Calculated properties

We ran RPBE//r2SCAN+rVV10 on the reaction N(surface) + H2O(g) + 1/2 H2(g) → O(surface) + NH3(g) on initially bare NbN(100) after replacing 2.6 N per nm² with O (simulation cell with a 0.78 nm² cross-section parallel to the surface) (remark: not checked against measurements; a rebuilt layer, which a real surface needn't reach) and found that its mean reaction energy (from zero up to this coverage) is -0.42 eV and its mean reaction energy (from 1.3 per nm² up to this coverage) is -0.28 eV.
When H$_{2}$ on Si-terminated TaSi$_{2}$(10$\bar{1}$2) with 11.8 preadsorbed Si atoms per nm² (1.53 nm² of surface per periodic cell) is calculated with rev-vdW-DF2, the net Bader charge on the adsorbate is -0.02 e, the work function change on adsorption is 0.00 eV and the highest harmonic wavenumber of the adsorbate is 4242 cm-1.
When the point defect $\mathrm{Sb_{Hf}}$ in HfZrO$_{4}$ (space group No. 7) (M$_{tot}$ = 1 μ_B at q = 0, M$_{tot}$ = 0 μ_B at q = -1) is calculated with HISS (remark: one charge is never the lowest (negative U); the host also self-traps holes; such barriers missed their lab check, and real ones can be far lower), the classical capture barrier from the configuration-coordinate curves (hole capture at charge -1) is 1.27 eV and the Marcus capture barrier (hole capture at charge -1) is 0.91 eV.
When an additional nickel atom in the amorphous Al$_{3}$O$_{3}$N matrix (in the +2 charge state, mean over the most stable site of each cell) is calculated with r²SCAN (remark: a learned potential made the glass), the Bader charge of Ni is 1.02 e and the net spin moment is 1 μB.
When the reaction O-GaCl2* + H2O → O-GaCl(OH)* + HCl (co-reactant's ligand exchange; following O-H* + GaCl3 → O-GaCl2* + HCl; the grafted Ga is bonded to one O and one OH of the surface) on hydroxylated rutile SnO$_{2}$(110) with 4.7 on-top OH and 4.7 bridging OH per square nanometre (cell cross-section 1.29 nm² parallel to the surface) is calculated with r2SCAN+rVV10 (remark: not checked against measurements; sensitive to the slab's thickness), the adsorption energy before reaction (negative if bound) is -0.80 eV, the reaction energy (from the separated reactants to the separated products) is 0.39 eV, the reaction energy (from the separated reactants to the separated products, at the best site found) is 0.27 eV, the reaction energy (from the separated reactants to the adsorbed products, before desorption) is 0.10 eV and the desorption energy of the gaseous product is 0.29 eV.
When C on La's site in cubic La2O3 (space group Ia-3) (on the 24d site with 6 O neighbours at a mean 2.45 Å) is calculated with G0W0@r2SCAN + r2SCAN relaxation energies (remark: r2SCAN misplaces the host's 4f levels; a lower state may be missing; the host's gap may be too narrow; not converged with the cell's size; not checked against measurements), the transition level above valence band (+1/-1) is 3.62 eV.
When an O atom (neighbours Ga at 1.86 Å (which has 4 O), Ga at 1.91 Å (4 O), Ga at 2.06 Å (5 O); 1.6 Å from the defect) at an O vacancy (charge +2; the missing O was bonded to 2 Ga and 1 Zn; nearest metals Ga at 2.0 Å, Ga at 2.1 Å, Zn at 2.5 Å, Ga at 3.6 Å and Zn at 3.7 Å) in gallium zinc oxide (amorphous, 5 Ga per 1 Zn) (1 eV broadening, energies calibrated against the measured ZnO peak) is calculated with r2SCAN with a full core hole (remark: such values missed their lab check; a learned potential made the glass), the onset of the O K-edge absorption (where the cross-section reaches 0.25 Mb) is 532.58 eV, the centroid of the O K-edge absorption (over 528 to 548 eV) is 538.59 eV, the peak energy of the O K-edge absorption (1st of 3 peaks) is 533.8 eV, the peak energy of the O K-edge absorption (2nd of 3 peaks) is 536.8 eV and the peak energy of the O K-edge absorption (3rd of 3 peaks) is 545.7 eV.
We ran r²SCAN on O vacancy decorated with 2 F atoms near the amorphous La$_{2}$O$_{3}$/amorphous HfO$_{2}$ interface (0.5 Å from interface 1 on the amorphous HfO$_{2}$ side) (remark: one site in one model; includes a wider rearrangement of the stack; its depth differs with its charge; not checked against measurements) and found that its binding energy (positive if bound) relative to 2 free F atoms (charge +1 before and after) is 10.54 eV.